First-principles data

Sc-substituted rutile TiO2 (8-f.u. supercell, 2 Sc_Ti, 1 oxygen vacancy), lowest-energy ordering sampled, (001) thin film, biaxial misfit strain of 0%, Imm2 structure, undistorted rutile axes labeled so that a ≤ b
functional: DFT (PBEsol)
remark: the same calculation in PBEsol on the r2SCAN+rVV10 structure missed its lab check
optical permittivity along a: 5.72
optical permittivity along b: 5.72
optical permittivity along c: 6.42

Nd-substituted rutile TiO2 (12-f.u. supercell, 2 Nd_Ti, 1 oxygen vacancy), lowest-energy configuration found, relaxed to zero stress, space group P1, parent rutile axes with a ≤ b
functional: DFT (PBEsol)
remark: the same calculation in PBEsol on the r2SCAN+rVV10 structure missed its lab check; the rutile cell is partly reconstructed; the rutile cell can't hold a distortion that may lower it
optical permittivity along a: 6.05
optical permittivity along b: 6.29
optical permittivity along c: 6.32

TiO2 (rutile phase, 8-f.u. supercell, 1 Ti replaced with Zr), fully strained epitaxial (110) film on SnO2, monoclinic Cm phase, ideal rutile axes, a ≤ b
functional: DFT-LDA
remark: the same calculation in PBEsol on the r2SCAN+rVV10 structure missed its lab check; functionals give different space groups; for one orientation of the dopants
optical permittivity along a: 6.56
optical permittivity along b: 6.56
optical permittivity along c: 7.22

rutile TiO2 with 1 Sr for Ti and 2 F for O in 8 formula units, lowest arrangement found, stress-free, space group Imm2, the ideal rutile cell's axes a ≤ b
functional: PBEsol on r2SCAN+rVV10 geometries
remark: this method missed its lab check
optical permittivity along a: 5.38
optical permittivity along b: 5.38
optical permittivity along c: 5.71

anatase polymorph of TiO2 with 1 O-site vacancy and substitution of 2 Ti by Sc per 16 formula units, lowest-energy configuration found, zero stress, space group Pm, axes of the ideal anatase cell with a ≤ b
functional: DFT-LDA
remark: the same calculation in PBEsol on the r2SCAN+rVV10 structure missed its lab check
optical permittivity along a: 6.38
optical permittivity along b: 6.09
optical permittivity along c: 5.79

rutile-phase TiO2, (110)-oriented film at 25% of the full misfit strain on IrO2, P42/mnm symmetry, axes of the ideal rutile cell, a ≤ b
functional: DFT-LDA
remark: the same calculation in PBEsol on the r2SCAN+rVV10 structure missed its lab check
optical permittivity along a: 7.61
optical permittivity along b: 7.61
optical permittivity along c: 8.91

Sr2HfO4 member of the Ruddlesden-Popper homologous series, pseudomorphic (001) layer, in-plane strain εxx = εyy = +2%, P42/ncm, indexed on the ideal RP cell with b ≥ a
functional: PBEsol on r2SCAN+rVV10 geometries
remark: this method missed its lab check
optical permittivity along a: 4.07
optical permittivity along b: 4.07
optical permittivity along c: 4.05

anatase-phase TiO2 in which tin replaces 7 of the titanium atoms in 8 formula units, one quasirandom arrangement, vanishing stress tensor, sp. gr. P-42m, ideal anatase crystal axes labeled so that a ≤ b
functional: PBEsol on r2SCAN+rVV10 geometries
remark: this method missed its lab check
optical permittivity along a: 4.35
optical permittivity along b: 4.35
optical permittivity along c: 4.41